Calculated properties

Formula & Symmetry & Functional & Remark & Result \\
\hline
1T-TiSeS & - & r2SCAN+rVV10 & - & calculated band gap E$_{g}$ 0.0 eV \\
Ba8Au3 & R-3m & r2SCAN meta-GGA & - & atomic volume 54 A^3/atom \\
Hf2GeO6 & P-1 & r2SCAN meta-GGA & - & calculated smallest direct gap 5.25 eV \\
LiTi$_{2}$Pt$_{3}$As$_{3}$ & Cm & r2SCAN meta-GGA & - & theoretical density 9.60 g/cm³; energy above the convex hull of competing phases 26 meV per atom; E$_{coh}$ per atom 4.93 eV/atom \\
V$_{8}$O$_{7}$F$_{2}$ & P-3m1 & r2SCAN+rVV10 & - & ΔH$_{f}$ -2.4 eV/atom \\
Ni2HfTe3 & P21/m & r2SCAN+rVV10 & - & theoretical density 7.90 g/cm³; energy above the convex hull of competing phases 14 meV per atom; E$_{coh}$ per atom 4.55 eV/atom; DOS at the Fermi level 0.64 per eV per atom \\
CuFe$_{3}$O$_{5}$ & C2/m & r2SCAN+rVV10 & - & theoretical density 5.19 g/cm³; energy above the convex hull of competing phases 64 meV per atom; E$_{coh}$ per atom 5.15 eV/atom \\
ErYbVO$_{4}$ & P-42$_{1}$m & r2SCAN+U & 4f moments left out; the magnetic order is undecided & net magnetic moment μ 0.3 μ_B/atom \\